Relaxed structures from a DFT study of the reaction BH2* → BH* + H* (decomposition of an adsorbed fragment; the group's H moves to a surface Si atom that is three or more bonds from its site, and its B atom bonds to a surface Si atom that is two bonds from its site) at two neighbouring rebonded atoms at a step's foot (Si-BH2 and Si-H) on otherwise clean Si(001)-2×1 with rebonded SB steps

They can include metastable forms and reference structures, such as a clean host or a free molecule. Learned potentials proposed many of the starting structures, and made any amorphous part.

A slab (BH67Si204), relaxed in r2SCAN+rVV10 with the first 128 atoms held:
272
Lattice="15.3748 0 0 0 30.7495 0 0 0 22.5" pbc="T T F"
H 1.922 0.789 6
H 5.766 0.789 6
H 9.609 0.789 6
H 13.453 0.789 6
H 1.922 3.055 6
H 5.766 3.055 6
H 9.609 3.055 6
H 13.453 3.055 6
H 1.922 4.633 6
H 5.766 4.633 6
H 9.609 4.633 6
H 13.453 4.633 6
H 1.922 6.899 6
H 5.766 6.899 6
H 9.609 6.899 6
H 13.453 6.899 6
H 1.922 8.476 6
H 5.766 8.476 6
H 9.609 8.476 6
H 13.453 8.476 6
H 1.922 10.742 6
H 5.766 10.742 6
H 9.609 10.742 6
H 13.453 10.742 6
H 1.922 12.32 6
H 5.766 12.32 6
H 9.609 12.32 6
H 13.453 12.32 6
H 1.922 14.586 6
H 5.766 14.586 6
H 9.609 14.586 6
H 13.453 14.586 6
H 1.922 16.164 6
H 5.766 16.164 6
H 9.609 16.164 6
H 13.453 16.164 6
H 1.922 18.43 6
H 5.766 18.43 6
H 9.609 18.43 6
H 13.453 18.43 6
H 1.922 20.007 6
H 5.766 20.007 6
H 9.609 20.007 6
H 13.453 20.007 6
H 1.922 22.273 6
H 5.766 22.273 6
H 9.609 22.273 6
H 13.453 22.273 6
H 1.922 23.851 6
H 5.766 23.851 6
H 9.609 23.851 6
H 13.453 23.851 6
H 1.922 26.117 6
H 5.766 26.117 6
H 9.609 26.117 6
H 13.453 26.117 6
H 1.922 27.695 6
H 5.766 27.695 6
H 9.609 27.695 6
H 13.453 27.695 6
H 1.922 29.961 6
H 5.766 29.961 6
H 9.609 29.961 6
H 13.453 29.961 6
Si 1.922 1.922 6.968
Si 5.766 1.922 6.968
Si 9.609 1.922 6.968
Si 13.453 1.922 6.968
Si 1.922 5.766 6.968
Si 5.766 5.766 6.968
Si 9.609 5.766 6.968
Si 13.453 5.766 6.968
Si 1.922 9.609 6.968
Si 5.766 9.609 6.968
Si 9.609 9.609 6.968
Si 13.453 9.609 6.968
Si 1.922 13.453 6.968
Si 5.766 13.453 6.968
Si 9.609 13.453 6.968
Si 13.453 13.453 6.968
Si 1.922 17.297 6.968
Si 5.766 17.297 6.968
Si 9.609 17.297 6.968
Si 13.453 17.297 6.968
Si 1.922 21.14 6.968
Si 5.766 21.14 6.968
Si 9.609 21.14 6.968
Si 13.453 21.14 6.968
Si 1.922 24.984 6.968
Si 5.766 24.984 6.968
Si 9.609 24.984 6.968
Si 13.453 24.984 6.968
Si 1.922 28.828 6.968
Si 5.766 28.828 6.968
Si 9.609 28.828 6.968
Si 13.453 28.828 6.968
Si 0 1.922 8.327
Si 3.844 1.922 8.327
Si 7.687 1.922 8.327
Si 11.531 1.922 8.327
Si 0 5.766 8.327
Si 3.844 5.766 8.327
Si 7.687 5.766 8.327
Si 11.531 5.766 8.327
Si 0 9.609 8.327
Si 3.844 9.609 8.327
Si 7.687 9.609 8.327
Si 11.531 9.609 8.327
Si 0 13.453 8.327
Si 3.844 13.453 8.327
Si 7.687 13.453 8.327
Si 11.531 13.453 8.327
Si 0 17.297 8.327
Si 3.844 17.297 8.327
Si 7.687 17.297 8.327
Si 11.531 17.297 8.327
Si 0 21.14 8.327
Si 3.844 21.14 8.327
Si 7.687 21.14 8.327
Si 11.531 21.14 8.327
Si 0 24.984 8.327
Si 3.844 24.984 8.327
Si 7.687 24.984 8.327
Si 11.531 24.984 8.327
Si 0 28.828 8.327
Si 3.844 28.828 8.327
Si 7.687 28.828 8.327
Si 11.531 28.828 8.327
Si 7.685 3.834 9.617
Si 15.371 3.833 9.615
Si 3.84 3.853 9.615
Si 11.53 3.854 9.615
Si 3.847 11.532 9.622
Si 7.704 11.531 9.608
Si 11.565 11.516 9.621
Si 15.366 11.512 9.635
Si 0.015 26.907 9.618
Si 3.892 26.922 9.618
Si 7.701 26.908 9.618
Si 11.581 26.922 9.618
Si 3.867 15.379 9.665
Si 7.674 15.381 9.668
Si 11.561 15.372 9.675
Si 15.359 15.373 9.68
Si 3.878 19.218 9.717
Si 7.654 19.217 9.715
Si 11.562 19.221 9.715
Si 15.349 19.218 9.711
Si 3.847 23.06 9.676
Si 7.65 23.063 9.671
Si 11.539 23.061 9.673
Si 15.336 23.064 9.669
Si 3.808 7.702 9.766
Si 7.691 7.693 9.776
Si 11.524 7.719 9.797
Si 15.366 7.706 9.804
Si 3.84 30.736 9.792
Si 7.684 30.724 9.784
Si 11.527 30.736 9.793
Si 15.372 30.723 9.783
Si 1.919 3.839 10.938
Si 5.761 3.841 10.94
Si 9.608 3.841 10.937
Si 13.45 3.845 10.943
Si 9.626 11.448 10.888
Si 1.929 11.452 10.933
Si 5.787 11.664 10.915
Si 1.957 26.938 10.887
Si 9.644 26.946 10.885
Si 13.46 11.532 10.973
Si 1.935 15.348 10.967
Si 9.615 15.353 10.963
Si 1.924 19.21 11.013
Si 9.606 19.218 11.012
Si 1.896 23.074 10.965
Si 9.592 23.081 10.961
Si 5.804 26.867 10.971
Si 13.493 26.868 10.971
Si 13.457 15.379 11.092
Si 5.77 15.46 11.058
Si 5.745 23.028 11.08
Si 13.435 23.03 11.078
Si 5.74 7.68 11.155
Si 9.586 7.728 11.245
Si 13.439 7.769 11.248
Si 5.768 19.222 11.196
Si 13.458 19.22 11.179
Si 1.911 30.698 11.227
Si 5.766 30.686 11.226
Si 9.598 30.701 11.227
Si 13.455 30.686 11.226
Si 1.92 7.739 11.254
Si 1.918 13.377 12.209
Si 9.621 13.363 12.17
Si 1.926 25.042 12.206
Si 9.615 25.05 12.203
Si 5.728 9.796 12.295
Si 5.784 13.517 12.333
Si 1.934 17.259 12.321
Si 9.595 17.264 12.319
Si 1.904 21.161 12.313
Si 9.59 21.173 12.311
Si 13.475 13.41 12.373
Si 5.736 24.985 12.356
Si 13.426 24.987 12.36
Si 1.809 2.004 12.457
Si 5.862 1.999 12.456
Si 9.499 2.009 12.456
Si 13.553 2 12.455
Si 2.018 5.669 12.456
Si 5.646 5.673 12.471
Si 9.708 5.668 12.46
Si 13.341 5.691 12.456
Si 13.456 17.249 12.539
Si 2.004 28.64 12.536
Si 9.688 28.644 12.536
Si 1.822 9.777 12.619
Si 9.521 9.794 12.56
Si 13.513 9.832 12.569
Si 5.762 17.268 12.587
Si 5.775 21.187 12.562
Si 13.466 21.185 12.557
Si 5.66 28.625 12.554
Si 13.35 28.627 12.553
Si 3.836 2.898 13.192
Si 11.528 2.901 13.192
Si 7.679 4.781 13.195
Si 15.361 4.783 13.193
Si 7.681 27.731 13.344
Si 15.372 27.733 13.342
Si 3.891 10.717 13.468
Si 0.046 12.887 13.626
Si 11.494 12.974 13.589
Si 3.814 13.191 13.56
Si 7.754 13.181 13.563
Si 0.041 25.287 13.576
Si 7.726 25.278 13.571
Si 3.802 25.484 13.616
Si 11.493 25.512 13.613
Si 11.496 10.494 13.723
Si 7.602 10.724 13.733
Si 0.098 17.127 13.801
Si 3.733 17.076 13.846
Si 7.796 17.126 13.844
Si 11.438 17.141 13.808
Si 3.739 21.26 13.792
Si 7.796 21.343 13.836
Si 11.434 21.33 13.795
Si 0.104 21.393 13.839
Si 7.678 2.553 13.902
Si 15.366 2.553 13.903
Si 3.827 5.127 13.916
Si 11.528 5.129 13.906
Si 3.814 27.983 13.985
Si 11.501 28 13.987
Si 15.363 10.397 14.058
B 5.923 9.858 14.399
Si 0.958 14.922 14.405
Si 10.539 14.979 14.434
Si 2.895 23.461 14.415
Si 10.557 23.506 14.405
Si 10.592 19.239 14.533
Si 0.847 19.253 14.571
H 5.856 8.704 14.707
Si 3.075 19.188 14.76
Si 8.373 19.235 14.829
H 5.214 10.646 15.039
Si 3.184 15.017 15.044
Si 8.327 15.047 15.012
Si 0.667 23.442 15.049
Si 8.335 23.421 15.033
H 11.483 10.054 15.149

A slab (BH67Si204), relaxed in r2SCAN+rVV10 with the first 128 atoms held:
272
Lattice="15.3748 0 0 0 30.7495 0 0 0 22.5" pbc="T T F"
H 1.922 0.789 6
H 5.766 0.789 6
H 9.609 0.789 6
H 13.453 0.789 6
H 1.922 3.055 6
H 5.766 3.055 6
H 9.609 3.055 6
H 13.453 3.055 6
H 1.922 4.633 6
H 5.766 4.633 6
H 9.609 4.633 6
H 13.453 4.633 6
H 1.922 6.899 6
H 5.766 6.899 6
H 9.609 6.899 6
H 13.453 6.899 6
H 1.922 8.476 6
H 5.766 8.476 6
H 9.609 8.476 6
H 13.453 8.476 6
H 1.922 10.742 6
H 5.766 10.742 6
H 9.609 10.742 6
H 13.453 10.742 6
H 1.922 12.32 6
H 5.766 12.32 6
H 9.609 12.32 6
H 13.453 12.32 6
H 1.922 14.586 6
H 5.766 14.586 6
H 9.609 14.586 6
H 13.453 14.586 6
H 1.922 16.164 6
H 5.766 16.164 6
H 9.609 16.164 6
H 13.453 16.164 6
H 1.922 18.43 6
H 5.766 18.43 6
H 9.609 18.43 6
H 13.453 18.43 6
H 1.922 20.007 6
H 5.766 20.007 6
H 9.609 20.007 6
H 13.453 20.007 6
H 1.922 22.273 6
H 5.766 22.273 6
H 9.609 22.273 6
H 13.453 22.273 6
H 1.922 23.851 6
H 5.766 23.851 6
H 9.609 23.851 6
H 13.453 23.851 6
H 1.922 26.117 6
H 5.766 26.117 6
H 9.609 26.117 6
H 13.453 26.117 6
H 1.922 27.695 6
H 5.766 27.695 6
H 9.609 27.695 6
H 13.453 27.695 6
H 1.922 29.961 6
H 5.766 29.961 6
H 9.609 29.961 6
H 13.453 29.961 6
Si 1.922 1.922 6.968
Si 5.766 1.922 6.968
Si 9.609 1.922 6.968
Si 13.453 1.922 6.968
Si 1.922 5.766 6.968
Si 5.766 5.766 6.968
Si 9.609 5.766 6.968
Si 13.453 5.766 6.968
Si 1.922 9.609 6.968
Si 5.766 9.609 6.968
Si 9.609 9.609 6.968
Si 13.453 9.609 6.968
Si 1.922 13.453 6.968
Si 5.766 13.453 6.968
Si 9.609 13.453 6.968
Si 13.453 13.453 6.968
Si 1.922 17.297 6.968
Si 5.766 17.297 6.968
Si 9.609 17.297 6.968
Si 13.453 17.297 6.968
Si 1.922 21.14 6.968
Si 5.766 21.14 6.968
Si 9.609 21.14 6.968
Si 13.453 21.14 6.968
Si 1.922 24.984 6.968
Si 5.766 24.984 6.968
Si 9.609 24.984 6.968
Si 13.453 24.984 6.968
Si 1.922 28.828 6.968
Si 5.766 28.828 6.968
Si 9.609 28.828 6.968
Si 13.453 28.828 6.968
Si 0 1.922 8.327
Si 3.844 1.922 8.327
Si 7.687 1.922 8.327
Si 11.531 1.922 8.327
Si 0 5.766 8.327
Si 3.844 5.766 8.327
Si 7.687 5.766 8.327
Si 11.531 5.766 8.327
Si 0 9.609 8.327
Si 3.844 9.609 8.327
Si 7.687 9.609 8.327
Si 11.531 9.609 8.327
Si 0 13.453 8.327
Si 3.844 13.453 8.327
Si 7.687 13.453 8.327
Si 11.531 13.453 8.327
Si 0 17.297 8.327
Si 3.844 17.297 8.327
Si 7.687 17.297 8.327
Si 11.531 17.297 8.327
Si 0 21.14 8.327
Si 3.844 21.14 8.327
Si 7.687 21.14 8.327
Si 11.531 21.14 8.327
Si 0 24.984 8.327
Si 3.844 24.984 8.327
Si 7.687 24.984 8.327
Si 11.531 24.984 8.327
Si 0 28.828 8.327
Si 3.844 28.828 8.327
Si 7.687 28.828 8.327
Si 11.531 28.828 8.327
Si 7.686 3.834 9.617
Si 15.372 3.833 9.615
Si 3.84 3.853 9.616
Si 11.531 3.854 9.615
Si 3.846 11.533 9.621
Si 7.702 11.531 9.608
Si 11.564 11.516 9.621
Si 15.365 11.512 9.635
Si 0.015 26.907 9.618
Si 3.892 26.923 9.618
Si 7.701 26.907 9.618
Si 11.58 26.923 9.618
Si 3.869 15.379 9.664
Si 7.677 15.381 9.668
Si 11.562 15.372 9.675
Si 15.36 15.373 9.681
Si 3.876 19.218 9.717
Si 7.653 19.217 9.716
Si 11.561 19.22 9.714
Si 15.348 19.218 9.71
Si 3.848 23.06 9.676
Si 7.651 23.063 9.671
Si 11.54 23.061 9.673
Si 15.339 23.064 9.67
Si 3.809 7.702 9.766
Si 7.692 7.692 9.775
Si 11.524 7.719 9.797
Si 15.366 7.706 9.803
Si 3.839 30.736 9.792
Si 7.684 30.724 9.784
Si 11.527 30.736 9.793
Si 15.372 30.724 9.783
Si 1.919 3.84 10.939
Si 5.762 3.84 10.939
Si 9.608 3.84 10.938
Si 13.451 3.844 10.942
Si 9.624 11.448 10.888
Si 1.927 11.455 10.932
Si 5.785 11.666 10.915
Si 1.956 26.942 10.887
Si 9.644 26.945 10.886
Si 13.458 11.533 10.973
Si 1.939 15.349 10.967
Si 9.616 15.352 10.964
Si 1.922 19.212 11.012
Si 9.606 19.218 11.012
Si 1.899 23.075 10.967
Si 9.593 23.081 10.961
Si 5.804 26.869 10.97
Si 13.492 26.867 10.97
Si 13.458 15.379 11.092
Si 5.772 15.458 11.057
Si 5.747 23.029 11.079
Si 13.436 23.028 11.079
Si 5.741 7.68 11.154
Si 9.587 7.728 11.245
Si 13.44 7.769 11.247
Si 5.765 19.221 11.197
Si 13.457 19.219 11.179
Si 1.911 30.699 11.227
Si 5.766 30.685 11.226
Si 9.597 30.7 11.228
Si 13.454 30.686 11.226
Si 1.921 7.74 11.253
Si 1.919 13.38 12.209
Si 9.62 13.363 12.171
Si 1.927 25.045 12.205
Si 9.613 25.05 12.204
Si 5.733 9.796 12.293
Si 5.782 13.517 12.336
Si 1.937 17.263 12.32
Si 9.596 17.263 12.32
Si 1.906 21.161 12.315
Si 9.59 21.173 12.31
Si 13.474 13.411 12.374
Si 5.735 24.987 12.356
Si 13.425 24.986 12.359
Si 1.807 2.005 12.458
Si 5.86 2 12.454
Si 9.498 2.007 12.457
Si 13.551 2 12.454
Si 2.019 5.67 12.457
Si 5.649 5.672 12.469
Si 9.709 5.668 12.46
Si 13.342 5.69 12.454
Si 13.457 17.249 12.54
Si 2.003 28.642 12.536
Si 9.687 28.643 12.537
Si 1.826 9.778 12.617
Si 9.522 9.793 12.56
Si 13.512 9.832 12.568
Si 5.763 17.264 12.586
Si 5.777 21.189 12.56
Si 13.466 21.183 12.558
Si 5.66 28.626 12.554
Si 13.348 28.626 12.552
Si 3.834 2.899 13.191
Si 11.527 2.9 13.193
Si 7.681 4.779 13.194
Si 15.363 4.784 13.193
Si 7.68 27.733 13.347
Si 15.37 27.733 13.34
Si 3.894 10.719 13.463
Si 0.045 12.894 13.627
Si 11.493 12.974 13.589
Si 3.812 13.19 13.563
Si 7.753 13.18 13.563
Si 0.04 25.284 13.573
Si 7.724 25.28 13.571
Si 3.802 25.495 13.616
Si 11.492 25.512 13.612
Si 11.495 10.494 13.723
Si 7.6 10.723 13.73
Si 3.737 17.046 13.847
Si 0.101 17.134 13.798
Si 7.796 17.125 13.844
Si 11.438 17.14 13.808
Si 3.744 21.28 13.792
Si 7.796 21.342 13.835
Si 11.433 21.329 13.795
Si 0.106 21.374 13.839
Si 7.676 2.551 13.902
Si 15.365 2.554 13.904
Si 3.83 5.127 13.914
Si 11.53 5.128 13.904
Si 3.813 27.99 13.987
Si 11.501 27.999 13.987
Si 15.365 10.401 14.052
B 5.917 9.86 14.397
Si 0.959 14.925 14.41
Si 10.54 14.978 14.436
Si 2.889 23.474 14.409
Si 10.556 23.505 14.404
Si 10.591 19.238 14.533
Si 0.806 19.243 14.646
H 5.847 8.706 14.706
Si 3.037 19.178 14.653
Si 8.371 19.234 14.831
H 5.215 10.651 15.039
Si 8.327 15.045 15.012
Si 0.662 23.434 15.038
Si 8.335 23.421 15.03
H 11.484 10.053 15.148
Si 3.186 15.003 15.071

A slab (BH67Si204), relaxed in r2SCAN+rVV10 with the first 128 atoms held:
272
Lattice="15.3748 0 0 0 30.7495 0 0 0 22.5" pbc="T T F"
H 1.922 0.789 6
H 5.766 0.789 6
H 9.609 0.789 6
H 13.453 0.789 6
H 1.922 3.055 6
H 5.766 3.055 6
H 9.609 3.055 6
H 13.453 3.055 6
H 1.922 4.633 6
H 5.766 4.633 6
H 9.609 4.633 6
H 13.453 4.633 6
H 1.922 6.899 6
H 5.766 6.899 6
H 9.609 6.899 6
H 13.453 6.899 6
H 1.922 8.476 6
H 5.766 8.476 6
H 9.609 8.476 6
H 13.453 8.476 6
H 1.922 10.742 6
H 5.766 10.742 6
H 9.609 10.742 6
H 13.453 10.742 6
H 1.922 12.32 6
H 5.766 12.32 6
H 9.609 12.32 6
H 13.453 12.32 6
H 1.922 14.586 6
H 5.766 14.586 6
H 9.609 14.586 6
H 13.453 14.586 6
H 1.922 16.164 6
H 5.766 16.164 6
H 9.609 16.164 6
H 13.453 16.164 6
H 1.922 18.43 6
H 5.766 18.43 6
H 9.609 18.43 6
H 13.453 18.43 6
H 1.922 20.007 6
H 5.766 20.007 6
H 9.609 20.007 6
H 13.453 20.007 6
H 1.922 22.273 6
H 5.766 22.273 6
H 9.609 22.273 6
H 13.453 22.273 6
H 1.922 23.851 6
H 5.766 23.851 6
H 9.609 23.851 6
H 13.453 23.851 6
H 1.922 26.117 6
H 5.766 26.117 6
H 9.609 26.117 6
H 13.453 26.117 6
H 1.922 27.695 6
H 5.766 27.695 6
H 9.609 27.695 6
H 13.453 27.695 6
H 1.922 29.961 6
H 5.766 29.961 6
H 9.609 29.961 6
H 13.453 29.961 6
Si 1.922 1.922 6.968
Si 5.766 1.922 6.968
Si 9.609 1.922 6.968
Si 13.453 1.922 6.968
Si 1.922 5.766 6.968
Si 5.766 5.766 6.968
Si 9.609 5.766 6.968
Si 13.453 5.766 6.968
Si 1.922 9.609 6.968
Si 5.766 9.609 6.968
Si 9.609 9.609 6.968
Si 13.453 9.609 6.968
Si 1.922 13.453 6.968
Si 5.766 13.453 6.968
Si 9.609 13.453 6.968
Si 13.453 13.453 6.968
Si 1.922 17.297 6.968
Si 5.766 17.297 6.968
Si 9.609 17.297 6.968
Si 13.453 17.297 6.968
Si 1.922 21.14 6.968
Si 5.766 21.14 6.968
Si 9.609 21.14 6.968
Si 13.453 21.14 6.968
Si 1.922 24.984 6.968
Si 5.766 24.984 6.968
Si 9.609 24.984 6.968
Si 13.453 24.984 6.968
Si 1.922 28.828 6.968
Si 5.766 28.828 6.968
Si 9.609 28.828 6.968
Si 13.453 28.828 6.968
Si 0 1.922 8.327
Si 3.844 1.922 8.327
Si 7.687 1.922 8.327
Si 11.531 1.922 8.327
Si 0 5.766 8.327
Si 3.844 5.766 8.327
Si 7.687 5.766 8.327
Si 11.531 5.766 8.327
Si 0 9.609 8.327
Si 3.844 9.609 8.327
Si 7.687 9.609 8.327
Si 11.531 9.609 8.327
Si 0 13.453 8.327
Si 3.844 13.453 8.327
Si 7.687 13.453 8.327
Si 11.531 13.453 8.327
Si 0 17.297 8.327
Si 3.844 17.297 8.327
Si 7.687 17.297 8.327
Si 11.531 17.297 8.327
Si 0 21.14 8.327
Si 3.844 21.14 8.327
Si 7.687 21.14 8.327
Si 11.531 21.14 8.327
Si 0 24.984 8.327
Si 3.844 24.984 8.327
Si 7.687 24.984 8.327
Si 11.531 24.984 8.327
Si 0 28.828 8.327
Si 3.844 28.828 8.327
Si 7.687 28.828 8.327
Si 11.531 28.828 8.327
Si 7.685 3.833 9.62
Si 15.373 3.835 9.612
Si 3.847 3.85 9.628
Si 11.524 3.85 9.628
Si 3.825 11.533 9.617
Si 7.678 11.528 9.604
Si 11.529 11.515 9.633
Si 15.37 11.518 9.65
Si 0.018 26.906 9.619
Si 3.894 26.921 9.618
Si 7.705 26.906 9.619
Si 11.585 26.921 9.617
Si 3.867 15.38 9.664
Si 7.676 15.381 9.671
Si 11.552 15.373 9.675
Si 15.349 15.374 9.677
Si 3.884 19.22 9.715
Si 7.664 19.219 9.711
Si 11.558 19.221 9.714
Si 15.346 19.217 9.713
Si 3.845 23.06 9.676
Si 7.642 23.063 9.668
Si 11.534 23.062 9.672
Si 15.327 23.065 9.665
Si 0.011 7.715 9.813
Si 3.819 7.699 9.756
Si 7.709 7.69 9.767
Si 11.524 7.722 9.8
Si 0 30.723 9.784
Si 3.835 30.733 9.785
Si 7.685 30.723 9.777
Si 11.537 30.734 9.786
Si 1.914 3.842 10.941
Si 13.456 3.844 10.942
Si 9.581 11.421 10.908
Si 5.758 11.629 10.901
Si 1.961 26.928 10.888
Si 9.651 26.935 10.885
Si 5.773 3.877 10.952
Si 9.597 3.873 10.95
Si 1.928 11.456 10.961
Si 13.444 11.539 10.965
Si 1.928 15.346 10.954
Si 9.614 15.339 10.974
Si 1.928 19.22 11.01
Si 9.609 19.215 11.019
Si 1.887 23.071 10.954
Si 9.583 23.077 10.954
Si 5.805 26.862 10.969
Si 13.496 26.867 10.97
Si 5.756 7.672 11.118
Si 13.449 15.39 11.097
Si 5.768 15.455 11.064
Si 5.741 23.027 11.083
Si 13.428 23.032 11.078
Si 13.45 7.77 11.239
Si 5.78 19.241 11.185
Si 13.453 19.229 11.181
Si 1.913 30.694 11.229
Si 5.763 30.659 11.208
Si 9.605 30.673 11.208
Si 13.459 30.685 11.228
Si 9.595 7.733 11.26
Si 1.95 7.766 11.268
Si 5.758 9.763 12.241
Si 9.615 13.345 12.175
Si 1.928 13.405 12.243
Si 1.925 25.033 12.21
Si 9.61 25.041 12.206
Si 5.787 13.492 12.31
Si 1.929 17.251 12.3
Si 9.609 17.251 12.329
Si 1.905 21.172 12.306
Si 9.585 21.173 12.306
Si 5.8 1.97 12.424
Si 9.571 1.977 12.424
Si 13.356 5.696 12.448
Si 13.444 13.414 12.369
Si 5.741 24.984 12.358
Si 13.43 24.988 12.361
Si 1.808 2.006 12.453
Si 13.567 2.001 12.452
Si 2.03 5.684 12.456
Si 5.713 5.685 12.453
Si 9.658 5.67 12.458
Si 2.006 28.632 12.541
Si 9.695 28.631 12.535
Si 9.504 9.783 12.609
Si 13.498 9.832 12.56
Si 5.762 17.29 12.568
Si 13.443 17.264 12.55
Si 5.771 21.193 12.574
Si 13.463 21.192 12.561
Si 5.657 28.614 12.554
Si 13.351 28.624 12.553
Si 1.99 9.806 12.669
Si 3.821 2.927 13.19
Si 11.556 2.921 13.19
Si 0.002 4.799 13.191
Si 7.684 27.729 13.34
Si 15.372 27.724 13.342
Si 7.728 13.062 13.545
Si 7.683 2.724 13.575
Si 7.684 5.129 13.628
Si 0.02 12.918 13.615
Si 11.467 12.998 13.586
Si 3.854 13.071 13.552
Si 0.042 25.283 13.581
Si 7.726 25.288 13.577
Si 3.805 25.463 13.617
Si 11.496 25.513 13.613
Si 11.499 10.515 13.744
Si 11.519 5.142 13.849
Si 4.018 10.623 13.787
Si 7.512 10.623 13.776
Si 0.092 17.167 13.794
Si 3.732 17.232 13.831
Si 7.782 17.189 13.833
Si 11.433 17.165 13.843
Si 3.726 21.239 13.8
Si 11.422 21.331 13.784
Si 0.102 21.417 13.838
Si 7.796 21.408 13.838
Si -0.001 2.565 13.893
Si 3.863 5.149 13.862
Si 0.027 10.454 13.922
Si 3.813 27.966 13.988
Si 11.505 27.997 13.991
B 5.77 9.808 14.332
Si 0.853 14.967 14.432
Si 2.901 23.441 14.426
Si 10.555 23.515 14.407
Si 0.934 19.293 14.519
H 5.759 8.649 14.645
Si 10.707 15.017 14.616
Si 8.466 15.045 14.653
Si 3.121 15.057 14.658
Si 8.456 19.294 14.715
Si 10.685 19.261 14.675
H 7.676 5.595 15.045
Si 3.146 19.248 15.027
Si 0.668 23.448 15.082
Si 8.331 23.457 15.081
H 11.52 10.067 15.167
